Calculated properties

| crystal | symmetry | case | method | remark | result |
|---|---|---|---|---|---|
| HgMg2Se2Te2Zn | Pmm2, #25 | - | r2SCAN+D3(BJ) | doubtful: it includes the strain energy of another functional's geometry | formation energy referenced to the Pmm2 phases of Mg2HgZnTe4 and Mg2HgZnSe4 18.49 meV atom⁻¹ |
| Br6Cd2InNa | R3, #146 | - | PBEsol | - | ΔH_f -1.03 eV per atom |
| ditungsten nitride | P63/mmc, #194 | +3% biaxial strain parallel to (10-10) | PET-MAD-S 1.6 (machine-learned potential) | without LO-TO splitting | maximum zone-center phonon frequency (no LO-TO splitting) 512 1/cm |
| Pd3Pt5 | Amm2, #38 | - | r2SCAN | - | isotropic aggregate V_S 1.571 km/s; Debye temperature from elastic constants 214.1 K |
| CaInSiH | P3m1 | on the lattice of CaInGeH | HSE06 | - | mean distance to the closest neighbouring atom 2.250 Å; average Si-site bond length (3 nearest neighbors) 2.611 Å |
| Ba3SrAg4Se6 | Cm | -0.5% biaxial strain in the (100) plane | r2SCAN | - | energy difference ΔE with respect to the unstrained lattice 0.361 meV atom⁻¹; mean in-plane normal stress in the tension-positive convention -0.419 GPa |
| PtCu | P4/nmm | - | HSE06 | doubtful: it includes the strain energy of another functional's geometry | ΔH_f -0.13 eV per atom |
| Ge3SiTiW | C2, #5 | - | rev-vdW-DF2 | - | DOS within ~0.2 eV of E_F 0.376 states/eV per atom |
| Mg2AgInSe4 | I-42m | at 1 GPa | PBEsol | without LO-TO splitting | maximum zone-center phonon frequency (no LO-TO splitting) 286 1/cm |
| As2K2Pt | Cmcm, #63 | - | PBEsol | without LO-TO splitting | maximum zone-center phonon frequency (no LO-TO splitting) 278 1/cm |
| C3Si2Ti | P3m1, #156 | uniaxially strained by -3% along [0001] | PBEsol on HSE06 bands + SOC | doubtful | electron mobility (directional average, 300 K) 110.8 cm²/(V s); electron mobility parallel to the applied stress at room temperature 117.4 cm²/(V s); average electron mobility perpendicular to the stress at room temperature 107.5 cm²/(V s) |
| S10Sn3Ti2 | P-3m1, #164 | - | r2SCAN+D3(BJ) | without LO-TO splitting | maximum zone-center phonon frequency (no LO-TO splitting) 381 1/cm |
| Rh2CuAl4 | P4/mmm | - | PBEsol | - | mean atomic volume 14.5 A^3/atom |
| ReS2Se2Ta | P3m1, #156 | - | r2SCAN+D3(BJ) | - | DOS within ~0.2 eV of E_F 0.671 states/eV per atom |
| Cd3Nb2O8 | C2/m, #12 | - | r2SCAN | - | ε_s 9.3 |
| GaPd | Pnma, #62 | with the lattice vectors of PdSn | HSE06 | - | DOS within ~0.2 eV of E_F 0.380 states/eV per atom |
| Al6Lu2Pd | P-3m1, #164 | - | HSE06 | - | DOS within ~0.2 eV of E_F 0.365 states/eV per atom |
| BaH2In2 | P-3m1, #164 | - | PBEsol+D3(BJ) | - | DOS within ~0.2 eV of E_F 0.044 states/eV per atom |
| AsBa8Ge2P | I4/mmm, #139 | - | PET-MAD-S 1.6 (machine-learned potential) | - | isotropic aggregate V_S 1.633 km/s; Debye temperature from elastic constants 157.7 K |
| Fe6BGe2 | P-62m | - | MACE-MPA-0 (machine-learned potential) | - | mean atomic volume 11.2 A^3/atom |
| Lu3CuO6 | P-1 | +3% uniaxial strain along [100], other dimensions held | PBEsol | - | energy difference ΔE with respect to the unstrained lattice 8.099 meV atom⁻¹; uniaxial tensile stress (negative in compression) 6.974 GPa |
| β-Cl3NY2 | C2/m, #12 | - | HSE06 | - | ΔH_f -2.32 eV per atom |
| Ag3Pt4Zn | I4/mmm, #139 | - | r2SCAN | - | mean atomic volume 15.7 A^3/atom |
| Ga3MoNbTi3 | P4mm, #99 | - | SevenNet-l3i5 (machine-learned potential) | doubtful: it relaxed to a cell whose proportions differ from the given one's by over 8% | mean atomic volume 16.3 A^3/atom |